Calculated properties

When α-nickel sulphide (space group P6_3/mmc, #194) (-1.2% equibiaxial strain in (0001)) is calculated with DFT-r2SCAN, the minimum optical phonon frequency ω_min at the Γ point (imaginary modes negative) is 106.2 cm-1. We ran DFT-PBE on KVH3 (space group Pm-3m, #221) and found that its net spin moment is 0.00 μB per atom.